First-principles data

beta-Si3N4 (P63/m), O on N's site next to P on Si's site, charge -1, spin 1/2, on the N site with 3 Si at a mean 1.73 Å, about C1 symmetry, nucleus: N with 3 Si at 1.72 to 1.74 Å, 3.03 Å from the atom with the most spin
functional: r2SCAN on HSE06 geometries
remark: this charge is never the stable one; in a test radical the isotropic part was over 25% off the all-electron value
¹⁴N isotropic hyperfine coupling constant: 5.94 MHz
¹⁴N anisotropic hyperfine constant b (A∥ = a + 2b): 1.94 MHz